Calculated properties

When trigonal CrMn₃Te₄ (P3̄m1) is calculated with r²SCAN + SOC, the Cr orbital magnetic moment (spin quantization axis along c) is 0.015 μ_B and the orbital magnetic moment of chromium with spins along the a axis is 0.035 μ_B. When a calcium-site vacancy in cubic Ca₂Ge (Fm3̄m) (in the growth that favours it most) is calculated with r²SCAN with HSE06 band edges (remark: further charges may be stable), the defect formation energy ΔHD,q (q = +4, EF = EV) is 2.50 eV and the defect formation energy ΔHD,q (q = +3, EF = EV) is 1.81 eV.